DFT results

Calculations on 24R-ZnS (-1% uniaxial strain along [0001]) with DFT (LDA) yield a calculated band gap of 1.95 eV. In the lab, unstrained ZnS (phase not stated) shows a band gap of 3.66 eV (direct, bulk).
Calculations on orthorhombic InGaNAs (space group Pmm2) (-2% biaxial strain in the (100) plane) with DFT-PBEsol yield a density of states within about 0.2 eV of the Fermi level of 0.186 states/eV per atom, a mean Fermi velocity of 3.946 10⁵ m/s and a mean in-plane stress, positive in tension of -2.768 GPa.
With HSE06@PBE, we obtain for tetragonal Hf3SnO8 (space group P-4m2) a calculated band gap of 3.93 eV.
With PBE+D3(BJ), we obtain for trigonal Hf3S3Te2Se (space group P31m) (+1% uniaxial strain along [11-20]) (remark: doubtful) a density of states within about 0.2 eV of the Fermi level of 0.084 states/eV per atom.
Calculations on rhombohedral InGaAl2O6 (space group R3) with DFT-PBEsol yield a hole mass (harmonic mean over directions) of 1.809 m_e.
With PET-OMAD-S (machine-learned potential), we obtain for tetragonal RbN2 (space group I4/mmm) an energy of formation of -0.20 eV per atom.
With MACE-MPA-0 (machine-learned potential), we obtain for tetragonal Mn3PtO (space group P-4m2) (-0.8% uniaxial strain along [110]) (remark: doubtful) an energy relative to the unstrained cell of 0.186 meV/atom and a uniaxial stress, positive in tension of -0.481 GPa.
Calculations on WZ AlAs with r2SCAN+D3(BJ) yield an elastic constant C33 of 164.8 GPa, an elastic constant C44 of 35.58 GPa, a Poisson's ratio (Hill average) of 0.266, a Vickers hardness (empirical estimate) of 6.591 GPa, a longitudinal speed of sound in a polycrystal of 6.051 km/s and a transverse speed of sound in a polycrystal of 3.418 km/s. As measured, AlAs (F-43m) has a Knoop hardness of 490 kgf/mm² and a longitudinal speed of sound of 5.7 km/s (approximate, derived from GaAs/AlAs superlattice line frequencies with elastic model, along growth axis, Raman folded acoustic phonons). As measured, AlAs (zincblende, F-43m) has a Poisson's ratio of 0.26.
Calculations on orthorhombic W2O5 (space group Cmmm) with rev-vdW-DF2 yield a density of states within about 0.4 eV of the Fermi level of 0.265 states/eV per atom.
With PET-OMat-S (machine-learned potential), we obtain for monoclinic ordered Ni2Ge0.5Si0.5 (space group C2/m) (remark: doubtful) a volume of 13.0 Å³ per atom.
With rigid-ion Morse (force field), we obtain for tetragonal BaCaSn2O6 (space group P4mm) an elastic constant C11 of 269.6 GPa, an elastic constant C12 of 87.32 GPa, an elastic constant C13 of 75.41 GPa, an elastic constant C33 of 262.3 GPa and an elastic constant C44 of 66.51 GPa.
Calculations on rhombohedral TiAlI6 (space group R3) (on the lattice of TiCrI6) with rVV10 yield a mean distance to the nearest neighbour of 2.799 Å and a mean distance from the Al site to its 6 nearest neighbours of 2.798 Å.
Calculations on LiAlCo4Se8 (space group F-43m) with RPBE+U yield a volume of 19.7 Å³ per atom.
Calculations on Ti3MoAl8 (space group Imm2) (-3% biaxial strain in the (001) plane) with DFT-PBE yield a density of states within about 0.4 eV of the Fermi level of 0.509 states/eV per atom.
With DFT-PBEsol, we obtain for hexagonal ordered Hf0.5Ti0.5N (space group P-6m2) (+2% uniaxial strain along [1-100], other dimensions held) a mean distance to the nearest neighbour of 2.173 Å, a shortest distance from Hf to its first shell of neighbours of 2.219 Å and a longest distance from Hf to its first shell of neighbours of 2.240 Å.
With DFT-PBEsol, we obtain for tetragonal PbAl2Te4 (space group I422) a lowest optical phonon at the zone centre (negative if imaginary) of -27.55 cm⁻¹.
Calculations on AlB2-type YB2 (space group P6/mmm) (+1.5% uniaxial strain along [1-100]) with PET-OMAD-S (machine-learned potential) yield an energy relative to the unstrained cell of 2.291 meV/atom and a uniaxial stress, positive in tension of 4.140 GPa.
With PET-OMat-S (machine-learned potential), we obtain for h-MgO (space group P63/mmc) (-1.6% biaxial strain in the (11-20) plane) a lowest optical phonon at the zone centre (negative if imaginary) of 284.4 cm⁻¹.
With DFT (LDA), we obtain for tetragonal Sc2O2Se (space group I4/mmm) a mean electron mass of 3.17 electron masses.
Calculations on hexagonal AgIn3 (space group P63/mmc) with SevenNet-0 (machine-learned potential) yield a volume of 27.4 Å³ per atom.
Calculations on LaMn4In8 (space group I4/mmm) with PET-OMat-S (machine-learned potential) yield an energy of formation of -0.06 eV per atom.
Calculations on cubic Rb2PtH6 (space group Fm-3m) (on the lattice of Cs2PtH6) with DFT-PBEsol (remark: doubtful) yield a bulk modulus of 9 GPa.
With DFT-PBEsol, we obtain for orthorhombic Ti4AgCu3 (space group Amm2) a density of states within about 0.2 eV of the Fermi level of 0.608 states/eV per atom.
Calculations on monoclinic AlGaP2O8 (space group C2) with DFT-PBEsol yield a volume of 14.7 Å³ per atom.